First-principles data

HSE06 on r²SCAN geometries gives an O atom (bonded to 1 Ga and 3 Zn; 2.59 Å from the defect) at an O vacancy with one H 2.3 Å away (charge -1; as H on metal; the missing O was bonded to 1 Ga and 3 Zn; the metals nearest to the vacant site are Ga at 1.5 Å, Zn at 1.7 Å, Zn at 1.7 Å, Zn at 2.6 Å and In at 3.4 Å) in amorphous multicomponent oxide with In, Ga and Zn cations in a mole ratio of 1:3:6 (remark: such values missed their lab check; a learned potential made the glass; metals trap two of the electrons, and in HSE06 such forms are almost never as stable as charge +1) a C_Q (e²qQ/h) of ¹⁷O of -2.59 MHz.
optB88-vdW//rev-vdW-DF2 gives the reaction Ru(EtCp)(dmpd)* → Ru(CH3C(CH)CHC(CH2)CH3)(EtCp)* + H* on Ru(10-15) precovered with 1.2 dmpd per nm² (1.69 nm² cell, dmpd: 2,4-dimethylpentadienyl) (remark: the same calculation in rev-vdW-DF2 missed its lab check on clean surfaces' barriers) an ETS − EIS, with the adsorbed reactant as initial state of 0.27 eV, an Ea,app (from the gas-phase reactant) of -1.85 eV and a change in transition-state energy from the clean surface, with both energies relative to the gas of 1.94 eV.